Crystal & Space group & Method & Lowest non-acoustic phonon frequency at Γ using the PBEsol functional (negative values denote imaginary modes) [1/cm] & Highest Γ-point phonon frequency without LO-TO splitting (PBEsol) [1/cm] & PBEsol-calculated frequency of the lowest-lying cell-doubling phonon (negative for an unstable mode) [1/cm] & Most negative imaginary-mode wavenumber calculated with the PBEsol functional (0 if none) [1/cm] & Maximum lattice vibrational frequency at the PBEsol level [1/cm] & Centroid of the PBEsol phonon density of states [1/cm] \\
\hline
LaHg3 & P63/mmc & PBEsol, harmonic & 3 & 126 & 19 & 0 & 126 & 67 \\